DFT results

Task: estimate the r²SCAN result for Ga2ZnGeN4 [I-42m] (ε_biax = +4.5% in the (001) plane).
Answer: cell volume per atom 11.8 Å³ per atom

Q: What does PET-MAD-S 1.6 (machine-learned potential) give for WC-type molybdenum monophosphide (+3% shear deformation between [0001] and [11-20])?
A: The strain energy E_s is 6.119 meV/atom and the τ is 4.534 GPa.

Q: What does r²SCAN give for NiPtAl2 [P4/mmm]?
A: The minimum optical phonon frequency ω_min at the Γ point (imaginary modes negative) is 108.9 cm⁻¹.

Task: estimate the PBEsol result for InGa2P3 [I-4m2] (at 8 GPa).
Answer: cell volume per atom 20.0 Å³ per atom

Q: What does PBEsol give for Sc2In2YN5 [R-3m]?
A: The hole effective mass (harmonic mean over directions) is 0.415 m0, the Hill shear modulus is 118.2 GPa, the polycrystalline Young's modulus (Hill) is 293.4 GPa, the stiffness matrix element C11 is 362.6 GPa and the stiffness matrix element C12 is 109.1 GPa.

Q: What does r²SCAN give for HgCa2F6 [Immm]?
A: The lattice constant a is 3.866 Å, the length of lattice vector b is 5.486 Å, the c is 11.65 Å, the ρ_calc is 5.308 g/cm³, the nearest-neighbor distance averaged over all atoms is 2.362 Å and the shortest F nearest-neighbour distance is 2.356 Å.

Q: What does HSE06 give for Mn3BeS4 [Cm]?
A: The magnetic moment per atom is 0.00 Bohr magnetons per atom.

Q: What does vdW-DF-cx give for CuYBC [P4/nmm]?
A: The DOS near E_F (about ±0.2 eV) is 0.269 states/eV per atom.

Q: What does WC give for Bi6In3CaSr2 [C2/m] (+4.5% shear deformation between [001] and [010])?
A: The DOS near E_F (about ±0.4 eV) is 0.469 states/eV per atom.

Task: estimate the r²SCAN result for KAlTe2 [I4/mcm].
Answer: cell volume per atom 32.7 Å³ per atom

Task: estimate the r²SCAN result for Cu2RhPt [Fm-3m].
Answer: cell volume per atom 13.3 Å³ per atom

Q: What does PBEsol give for SrTiPt2Ga [I-4m2] (-0.5% biaxial strain in the (001) plane)?
A: The cell volume per atom is 19.6 Å³ per atom.